First-principles data

r2SCAN with spin–orbit coupling predicts that Al3Co4Ti (space group I4/mmm, #139) has a magnetocrystalline anisotropy constant of -0.28 MJ/m³ and an anisotropy energy E_ani of -0.042 meV per magnetic atom.
r2SCAN+rVV10 with HSE06 band edges predicts that P42/mnm MnF2(100) on Fm-3m PbS(110) (remark: this method missed its lab check) has a conduction band step from PbS to MnF2 of 3.05 eV.
r2SCAN with spin–orbit coupling predicts that Co2VTi3 (space group P4/mmm, #123) has a magnetocrystalline anisotropy constant of -0.16 MJ/m³ and an anisotropy energy E_ani of -0.027 meV per magnetic atom.
r2SCAN with HSE06 band edges gives interstitial O in SrBi2O6 (space group P-31m) an ε(3+/2+) − Ev of 0.92 eV, an Ec − ε(3+/2+) of 1.85 eV and an Ec − ε(+/0) of 0.88 eV.
r2SCAN with HSE06 band edges gives interstitial O in Ca2HfO4 (space group Pbam) (remark: further charges may be stable) an ε(0/2-) − Ev of 2.23 eV and an Ec − ε(0/2-) of 3.23 eV.
r²SCAN predicts that Zr3CN2 (space group Immm) has a Zr RMS displacement per axis at 0 K of 0.032 Å, a C RMS displacement per axis at 0 K of 0.051 Å and a N RMS displacement per axis at 0 K of 0.052 Å.
r²SCAN predicts that the point defect V_Ti[0] in Al5Ti2Sc (space group I4/mmm, #139) (titanium chemical potential at its upper limit) (remark: ends as Al on Ti's site, 4.3 Å from a vacancy of Al) has an E_form of 2.15 eV.
r2SCAN with HSE06 band edges gives the point defect S_F in TiSr2O3F2 (space group P4/nmm, #129) (Wyckoff position 2c at (0.25, 0.25, 0.56), growth conditions giving the defect its lowest formation energy) (remark: further charges may be stable) a formation energy with the Fermi level at midgap of 0.60 eV.
r2SCAN with spin–orbit coupling gives Pd9Fe2Ti (space group P4/mmm, #123) a Fe orbital moment for magnetization along the c axis of 0.067 Bohr magnetons and a m_orb(Fe) for M ∥ a of 0.064 Bohr magnetons.
r²SCAN predicts that Ga4Pt2La3 (space group C2/m, #12) has an electric field gradient (EFG) Vzz at platinum nuclei of 53.2 ×10²¹ V/m² and an EFG asymmetry (Pt) of 0.09.
r2SCAN with HSE06 band edges gives the point defect Cl_O in tungsten trioxide (space group P-421m, #113) (at (0.24, 0.74, 0.51), Wyckoff 4e, for the growth condition that minimizes the defect's E_f) (remark: further charges may be stable; The perfect crystal gains by a distortion that a defect or a carrier set off in another calculation, so it is probably unstable at 0 K, and these numbers are for the undistorted form) a defect formation energy at the valence band maximum (q = 0) of 0.87 eV.
r2SCAN+rVV10 with HSE06 band edges predicts that a P4/nmm LaOF(100)/Cmcm TlI(010) stack (remark: this method missed its lab check) has a conduction band step from TlI to LaOF of 2.32 eV.
r²SCAN predicts that the 193Ir Mössbauer effect in IrFe3 (space group P4/mmm, #123) has a Mössbauer quadrupole splitting of iridium of 0.69 mm/s, an electric field gradient (EFG) Vzz at iridium nuclei of 4.48 ×10²¹ V/m² and an EFG asymmetry (Ir) of 0.00.
r2SCAN with HSE06 band edges gives W on Nb's site in Nb2P4O15 (space group P21) (site 2a at 0.22 0.98 0.9, in the growth that favours it most) (remark: further charges may be stable) a formation energy with the Fermi level at midgap of -0.93 eV.
r2SCAN with HSE06 band edges gives the point defect Co_Mg in CdMg5O6 (space group C2/m, #12) (2a site at x = 0, y = 0, z = 0, growth conditions giving the lowest defect formation energy) a formation energy with the Fermi level at midgap of 0.23 eV.
r²SCAN predicts that cobalt triantimonide (space group Im-3, #204) (at a temperature of 600 K) has a % of heat-carrying phonon scattering from 4ph processes of 6 and a Wigner coherence term as a percentage of total κL of 3.